formula & case & functional & remark & E(+1/0) − E$_V$, with E$_V$ of amorphous SiO$_2$ [eV] & thermodynamic transition level (+1/0), energy below the conduction band minimum of amorphous SiO$_2$ [eV] & 0/-1 trap level above the valence band edge of 4H-SiC [eV] & (0/-1) level below E$_C$ of 4H-SiC [eV] & E(0/-1) − E$_V$, with E$_V$ of amorphous SiO$_2$ [eV] & thermodynamic transition level (0/-1), energy below the conduction band minimum of amorphous SiO$_2$ [eV] \\
\hline
near-interfacial interstitial C in a stack of nitrided SiO$_2$ on the polar faces of 4H-SiC & 5.4 Å into the 4H-SiC from interface 2, the C face, (000-1), of 4H-SiC against nitrided SiO2, bonded to 1 C + 2 Si at charge +2, bonded to 4 Si at charge -2 & HSE06 & one site in one model; this method missed its lab check & 3.82 & 3.65 & 2.70 & 0.43 & 5.04 & 2.44 \\